Calculated properties

| Formula | Case | Method | Remark | Result |
|---|---|---|---|---|
| ligand-transfer intermediate in the gas-phase reaction AlH(CH₃)₂ + AlI₃ → Al(CH₃)₂I + AlHI₂ | singlet, both breaking and forming bonds present | PBE0-D3(BJ)//ωB97X-D3(BJ) | not checked against measurements | enthalpy relative to the separated reactants at 298 K -146.4 kJ mol⁻¹ |
| capture of a free electron by vapor-phase BBr₂(SH) with dissociation to BBr₂⁻ + SH | - | PBE0-D3(BJ)//ωB97X-D3(BJ) | not checked against measurements | thermodynamic energy threshold E_thr at 0 K 2.95 eV |
| corundum (Al₂O₃) | carbon-calcium pair (C_O–Ca_Al), charge +1, C1 symmetry, local vibrational mode: the highest of 2 | RPBE at r2SCAN's lattice | its lab check passed, but had no case like this | harmonic vibrational frequency (80-site supercell, single k-point) 963 cm⁻¹ |
| pristine (111) facet of Au | ordered monolayer of the thiol C11H24S (R-SH → RS* + ½ H2, R = undecyl), surface density 3.92 molecules per nm², 2 in each cell | BEEF-vdW on rev-vdW-DF2 geometries | not checked against measurements; without the metal adatoms that real thiolates bind; without the herringbone reconstruction | energy change per molecule on reaction of the gas with the uncoated surface (negative if energy is released) -0.72 eV |